Computed values

Formula	System	Functional	Remark	Highest occupied level relative to that of the polar Pca2_1 film, aligned at the anions [eV]	Conduction band minimum relative to that of the polar Pca21 film (aligned at the anions) [eV]
Ba-doped antipolar orthorhombic Pbca HfO2 with 6.25% Ba on the cation sites and 3.12% charge-compensating O vacancies on the O sites	lattice-matched to the polar phase's (111) plane under +2% biaxial strain, own minimum-energy orientation, cation disorder from a single Hf30Ba2O62 SQS	HSE06 on r2SCAN+rVV10 geometries	not checked against measurements	-0.17	-0.03